Simulation summary

Q: What does DFT (r2SCAN) give for BaIn2TeSe3 [C2] (-2% biaxial strain in the (100) plane)?
A: The wavenumber of the lowest-lying optical phonon at the Brillouin zone centre (negative if imaginary) is 32.60 cm⁻¹, the one-third of the trace of the high-frequency dielectric tensor is 6.256 and the directionally averaged long-wavelength refractive index is 2.501.

Q: What does PET-OMat-S (machine-learned potential) give for Sr3FeCu2O6 [C2/m]?
A: The wavenumber of the lowest-lying optical phonon at the Brillouin zone centre (negative if imaginary) is 123.6 cm⁻¹.

Q: What does DFT (r2SCAN) give for NbSi4C5 [I-4]?
A: The wavenumber of the lowest-lying optical phonon at the Brillouin zone centre (negative if imaginary) is 152.8 cm⁻¹.

Task: estimate the PET-MAD-S 1.6 (machine-learned potential) result for W2IrRu [Cmmm].
Answer: wavenumber of the lowest-lying optical phonon at the Brillouin zone centre (negative if imaginary) 68.85 cm⁻¹

Q: What does rVV10 give for ScBi3Se6 [R3m]?
A: The wavenumber of the lowest-lying optical phonon at the Brillouin zone centre (negative if imaginary) is 18.07 cm⁻¹.

Q: What does optPBE-vdW give for stannite Cu2HgGeS4 [I-42m]?
A: The wavenumber of the lowest-lying optical phonon at the Brillouin zone centre (negative if imaginary) is 38.96 cm⁻¹.

Task: estimate the DFT (PBEsol) result for InN (indium(III) nitride) [F-43m] (under biaxial strain of -1.5% in the (110) plane).
Answer: wavenumber of the lowest-lying optical phonon at the Brillouin zone centre (negative if imaginary) 461.2 cm⁻¹

Task: estimate the hybrid DFT (HSE06) result for HfTiZnIn [P4mm] (under biaxial strain of -1.2% in the (001) plane).
Answer: wavenumber of the lowest-lying optical phonon at the Brillouin zone centre (negative if imaginary) 93.57 cm⁻¹

Task: estimate the DFT (PBEsol) result for Ir2Ni2GeSi [P4mm].
Answer: wavenumber of the lowest-lying optical phonon at the Brillouin zone centre (negative if imaginary) 75.92 cm⁻¹

Q: What does DFT (PBEsol) give for epsilon-bismuth trioxide (under biaxial strain of +1.5% in the (100) plane)?
A: The wavenumber of the lowest-lying optical phonon at the Brillouin zone centre (negative if imaginary) is 30.90 cm⁻¹, the one-third of the trace of the high-frequency dielectric tensor is 5.842 and the directionally averaged long-wavelength refractive index is 2.417.
Measurements on unstrained Bi2O3 (monoclinic, P21/c) find a refractive index of 2.45 (at 589 nm, only one index listed).

Task: estimate the DFT (PBEsol) result for Sr3S2Se [P-3m1].
Answer: wavenumber of the lowest-lying optical phonon at the Brillouin zone centre (negative if imaginary) 84.62 cm⁻¹, one-third of the trace of the high-frequency dielectric tensor 5.061, mean coefficient of linear thermal expansion at T = 300 K 13.62 ppm/°C, in-plane (⊥ c) coefficient of linear thermal expansion at 300 K 13.67 ppm/°C, CTE ∥ c at 300 K 13.53 ppm/°C and Grüneisen γ(300 K) 1.439

Task: estimate the DFT (PBEsol) result for Ir2CoAl4 [R-3m].
Answer: wavenumber of the lowest-lying optical phonon at the Brillouin zone centre (negative if imaginary) 73.82 cm⁻¹

Q: What does PET-OMAD-S (machine-learned potential) give for Zr3AlCN [P-3m1]?
A: The wavenumber of the lowest-lying optical phonon at the Brillouin zone centre (negative if imaginary) is 54.07 cm⁻¹.

Task: estimate the DFT (PBEsol) result for Mg2V2O7 [P-1] (-3% biaxial strain in the (010) plane).
Answer: wavenumber of the lowest-lying optical phonon at the Brillouin zone centre (negative if imaginary) 72.84 cm⁻¹, one-third of the trace of the high-frequency dielectric tensor 4.131 and directionally averaged long-wavelength refractive index 2.032

Task: estimate the DFT (PBEsol) result for BaMgTl2Cl6 [R-3] (same cell size and shape as SrMgTl2Cl6).
Answer: wavenumber of the lowest-lying optical phonon at the Brillouin zone centre (negative if imaginary) 35.03 cm⁻¹, one-third of the trace of the high-frequency dielectric tensor 3.550, directionally averaged long-wavelength refractive index 1.884 and optical birefringence (extraordinary minus ordinary) -0.066

Task: estimate the DFT (PBEsol) result for SnSi5C6 [P3m1] (under biaxial strain of -1.6% in the (0001) plane).
Answer: wavenumber of the lowest-lying optical phonon at the Brillouin zone centre (negative if imaginary) 91.33 cm⁻¹, mean phonon thermal conductivity κ_ph at a temperature of 300 K 174.2 W/m-K, 300 K lattice thermal conductivity (LTC) transverse to the c axis 227.9 W/m-K and Tr(κ_L)/3 at 300 K with zero isotopic mass variance 216.9 W/m-K

Q: What does DFT-LDA give for TiRuIrAl [F-43m]?
A: The wavenumber of the lowest-lying optical phonon at the Brillouin zone centre (negative if imaginary) is 217.4 cm⁻¹.

Q: What does HSE12s give for NiCo2In3 [P4/mmm] (remark: doubtful)?
A: The wavenumber of the lowest-lying optical phonon at the Brillouin zone centre (negative if imaginary) is 67.91 cm⁻¹.

Task: estimate the hybrid DFT (HSE06) result for Ta2RhRu [P4/mmm].
Answer: wavenumber of the lowest-lying optical phonon at the Brillouin zone centre (negative if imaginary) -91.83 cm⁻¹

Task: estimate the DFT (PBEsol) result for Sr3TaN3 [Cmcm].
Answer: wavenumber of the lowest-lying optical phonon at the Brillouin zone centre (negative if imaginary) 23.56 cm⁻¹

Q: What does Stillinger-Weber (force field) give for CdHgZn2Se4 [P3m1] (strained +6.75% in shear between [11-20] and [1-100])?
A: The wavenumber of the lowest-lying optical phonon at the Brillouin zone centre (negative if imaginary) is 40.35 cm⁻¹.

Task: estimate the DFT (r2SCAN) result for Zn5S2Se2Te [R3m] (under biaxial strain of +1.5% in the (10-10) plane).
Answer: wavenumber of the lowest-lying optical phonon at the Brillouin zone centre (negative if imaginary) 36.34 cm⁻¹

Q: What does hybrid DFT (HSE06) give for PdSiTe [F-43m]?
A: The wavenumber of the lowest-lying optical phonon at the Brillouin zone centre (negative if imaginary) is 122.2 cm⁻¹.

Q: What does HISS give for Cs2SI4 [I4/mmm]?
A: The wavenumber of the lowest-lying optical phonon at the Brillouin zone centre (negative if imaginary) is 18.57 cm⁻¹.

Q: What does PET-MAD-S 1.6 (machine-learned potential) give for In5GaP4As2 [P3m1]?
A: The wavenumber of the lowest-lying optical phonon at the Brillouin zone centre (negative if imaginary) is 31.26 cm⁻¹, the mean phonon thermal conductivity κ_ph at a temperature of 300 K is 20.67 W/m-K, the 300 K lattice thermal conductivity (LTC) transverse to the c axis is 21.34 W/m-K, the c-axis κ_lat at 300 K is 19.33 W/m-K and the Tr(κ_L)/3 at 300 K with zero isotopic mass variance is 20.75 W/m-K.

Task: estimate the DFT (r2SCAN) result for YTlS2 [R-3m] (same cell size and shape as YTlSe2).
Answer: wavenumber of the lowest-lying optical phonon at the Brillouin zone centre (negative if imaginary) 23.90 cm⁻¹, one-third of the trace of the high-frequency dielectric tensor 6.050, directionally averaged long-wavelength refractive index 2.460 and optical birefringence (extraordinary minus ordinary) 0.103

Q: What does PET-MAD-S 1.6 (machine-learned potential) give for YSn2N3 [I4/mmm]?
A: The wavenumber of the lowest-lying optical phonon at the Brillouin zone centre (negative if imaginary) is -180.7 cm⁻¹.

Task: estimate the DFT (PBEsol) result for MgLu2SnO6 [R-3].
Answer: wavenumber of the lowest-lying optical phonon at the Brillouin zone centre (negative if imaginary) 120.3 cm⁻¹, one-third of the trace of the high-frequency dielectric tensor 4.062, directionally averaged long-wavelength refractive index 2.016 and optical birefringence (extraordinary minus ordinary) -0.007

Q: What does DFT (PBEsol) give for MgLaAu2Zn2 [P-3m1]?
A: The wavenumber of the lowest-lying optical phonon at the Brillouin zone centre (negative if imaginary) is 58.28 cm⁻¹.

Task: estimate the DFT (PBEsol) result for ZrRuN [P4/nmm].
Answer: wavenumber of the lowest-lying optical phonon at the Brillouin zone centre (negative if imaginary) 132.7 cm⁻¹

Q: What does DFT (r2SCAN) give for baddeleyite-type titania [P21/c]?
A: The wavenumber of the lowest-lying optical phonon at the Brillouin zone centre (negative if imaginary) is 132.5 cm⁻¹.

Task: estimate the PET-MAD-S 1.6 (machine-learned potential) result for CaZnSn [P63mc] (external pressure of 1 GPa).
Answer: wavenumber of the lowest-lying optical phonon at the Brillouin zone centre (negative if imaginary) 90.68 cm⁻¹